Simulation summary

| Formula | Space group | System | Functional | Remark | Result |
|---|---|---|---|---|---|
| GaScO3 | R3m | - | r2SCAN | - | theoretical density 4.638 g cm⁻³; mean NN distance 2.030 angstrom; a-axis length 3.306 angstrom; unit cell dimension c 18.46 angstrom; avg. NN distance at the Sc site (4 neighbors) 1.962 angstrom |
| C5P4 | R3c, rhombohedral | - | rev-vdW-DF2 | - | ΔHf 1.14 eV atom⁻¹ |
| FePd4Au | Pmmm, orthorhombic | parallel spin configuration | LDA | - | average volume per atom 14.2 A^3/atom |
| NiAuCo3In | P-6m2, hexagonal | - | PET-OMat-S (machine-learned potential) | - | ΔHf 0.23 eV atom⁻¹ |
| ScMnGe | Pnma | - | SevenNet-l3i5 (machine-learned potential) | not the ground state | average volume per atom 16.7 A^3/atom |
| YAlO2S | P4mm | - | SevenNet-l3i5 (machine-learned potential) | without LO-TO splitting | highest optical phonon frequency at Γ 605 cm-1 |
| Fe3Cu | Pm-3m | - | PBEsol | doubtful | K0 170 GPa |
| YNi2B2 | Fddd, orthorhombic | +2% uniaxial deformation along [001] | HSE06 | - | average volume per atom 12.2 A^3/atom |
| B11 TiAu | P4/nmm, tetragonal | (001) plane strained biaxially by +1% | BEEF-vdW | - | density of states within about 0.2 eV of the Fermi energy 0.550 states/eV per atom; avg. Fermi velocity vF 3.810 10⁵ m/s; strain-induced change in total energy 1.376 meV per atom; average of the two in-plane principal stresses (tension taken as positive) 1.451 GPa |
| Mg2Zn3STe4 | R3m | - | LDA | doubtful: it includes the strain energy of another functional's geometry | ΔHf -0.50 eV atom⁻¹ |
| Mg4GaSn5 | P4/mmm, tetragonal | - | MS-PBEl | - | density of states within about 0.2 eV of the Fermi energy 0.417 states/eV per atom |
| Co6Sn5Al | Cmmm, orthorhombic | FM spin arrangement | PBEsol | - | density of states within about 0.4 eV of the Fermi energy 0.673 states/eV per atom; DOS spin polarization near EF -40.20 %; largest on-site spin moment 0.712 μB |
| ordered Rb0.5K0.5N3 | I422, tetragonal | - | GW (G₀W₀@r²SCAN) | - | theoretical minimum direct band gap 7.439 eV |
| Nb6W5Ni | Immm, orthorhombic | - | PBEsol | - | K0 239 GPa |
| CsNaMgPb | Ama2, orthorhombic | - | r2SCAN | - | average volume per atom 41.9 A^3/atom |
| Hf2Pt2S3Se5 | P3m1, trigonal | +2% uniaxial deformation along [1-100] | r²SCAN+D3(BJ) | - | average volume per atom 22.6 A^3/atom |
| Mn14CrCo | P4/mmm, tetragonal | under 12 GPa | r2SCAN | - | average volume per atom 10.1 A^3/atom |
| CrMn3 | Pm-3m, cubic | - | RPA@PBEsol | doubtful: it includes the strain energy of another functional's geometry | ΔHf 0.14 eV atom⁻¹ |
| MgSc4Ag2Zn | R-3m, rhombohedral | - | r2SCAN | - | K0 76 GPa |
| Ca3Ga2O6 | I4/mmm, tetragonal | +2% uniaxial deformation along [100] | HSE06 | - | theoretical energy band gap 3.27 eV |
| CuAgCdPbSe2Te2 | P1, triclinic | - | PET-MAD-S 1.6 (machine-learned potential) | - | min. optical phonon freq. at Γ (imag. as negative) 34.52 cm-1 |
| Ti4GaC2Se | P-6m2, hexagonal | - | LDA | - | density of states within about 0.2 eV of the Fermi energy 0.278 states/eV per atom |
| MnFe2Pt2Pd5 | P4mm, tetragonal | (001) plane strained biaxially by -1.6% | SevenNet-0 (machine-learned potential) | - | average volume per atom 13.9 A^3/atom |
| Rh3Ni3Ag2Al8 | P4/mmm, tetragonal | - | PBEsol | - | average volume per atom 13.3 A^3/atom |
| TbRu2GeC | Cmcm | - | PBEsol | - | theoretical density 9.708 g cm⁻³; mean NN distance 2.139 angstrom; a-axis length 3.843 angstrom; lattice parameter b 11.04 angstrom; unit cell dimension c 7.185 angstrom; avg. NN distance at the Tb site (4 neighbors) 2.681 angstrom |
| VTe3 | Cmcm, orthorhombic | - | rev-vdW-DF2 | - | density of states within about 0.2 eV of the Fermi energy 0.532 states/eV per atom |
| ZrCo6P4 | P-6m2, hexagonal | (10-10) plane strained biaxially by -1.2% | r2SCAN | - | average volume per atom 11.1 A^3/atom |
| InScGe2O7 | C2, monoclinic | at the lattice parameters of YScGe2O7 | MACE-MPA-0+D3(BJ) (machine-learned potential) | - | K0 122 GPa |
| Ag4Pt4Bi | I4/mmm, tetragonal | - | PBEsol | - | density of states within about 0.2 eV of the Fermi energy 0.516 states/eV per atom; G_VRH 36.43 GPa; E_VRH 101.6 GPa; C11 209.0 GPa; C12 124.4 GPa; C13 143.6 GPa |
| CaPb2S3 | P-3m1, trigonal | at the lattice parameters of CaSn2S3 | HSE06 | - | theoretical minimum direct band gap 1.571 eV; G_VRH 36.97 GPa; E_VRH 94.35 GPa; C11 114.6 GPa; C12 38.95 GPa; C13 54.98 GPa |
| AuSnCo6In4 | P3m1, trigonal | - | r2SCAN | - | average volume per atom 16.4 A^3/atom |
| Ta2Pt9Ni | P4/mmm | - | PBEsol | - | ΔHf -0.52 eV atom⁻¹ |